At the DFT (r2SCAN) level, IrAl (CsCl prototype), Σ5 (310)[001] symmetric tilt GB, S on Al site (replacing Al at the most compressed boundary site, coverage of one solute atom per 0.85 nm²) (remark: not checked against measurements) shows a segregation energy relative to a substitutional site in bulk IrAl (negative = favorable segregation) of -0.98 eV.